Simulation summary

Task: estimate the a dielectric-dependent hybrid with spin–orbit coupling result for BiAl0.75Sc0.25O3/NaSbO3 on LaAlO3(001).
Answer: hole barrier from the first layer into the second 1.92 eV, theoretical first layer's gap 3.27 eV and theoretical second layer's gap 4.08 eV

Task: estimate the a dielectric-dependent hybrid with spin–orbit coupling result for a β-In₀.₂₅Al₀.₇₅GaO₃/β-Ga₀.₅Al₁.₅O₃ heterostructure on a (001) β-Al₀.₅Ga₁.₅O₃ substrate (remark: this method failed a lab check: barrier for holes).
Answer: hole barrier from the first layer into the second 0.264 eV

Q: What does a dielectric-dependent hybrid with spin–orbit coupling give for NaSbO3/BiGaO3 on LaAl0.5Ga0.5O3(001)?
A: The hole barrier from the first layer into the second is -1.86 eV, the theoretical first layer's gap is 3.76 eV and the theoretical second layer's gap is 3.42 eV.

Q: What does a dielectric-dependent hybrid with spin–orbit coupling give for β-Al0.75In0.25GaO3/β-Al1.5Ga0.5O3 on β-AlGaO3(010) (remark: this method failed a lab check: barrier for holes)?
A: The hole barrier from the first layer into the second is 0.207 eV.